First-principles data

ZrO2 (space group Pca2_1) (+1% (100) biaxial strain) was studied in rigid-ion Morse (force field), where its E_strained − E_unstrained equals 3.745 meV atom⁻¹ and its mean in-plane normal stress in the tension-positive convention equals 5.236 GPa.

Zn6Te5Se (space group P31m) was studied in mBJ, where its hole effective mass (harmonic mean over directions) equals 0.384 m_e.

KLuS2 (space group R-3m) (+3% biaxial strain in the (10-10) plane) was studied in LDA, where its E_strained − E_unstrained equals 12.79 meV atom⁻¹ and its mean in-plane normal stress in the tension-positive convention equals 3.007 GPa.

Within PBE+U, K2NiS2O6 (space group R-3m) is found to have an average volume per atom of 14 Å³ per atom.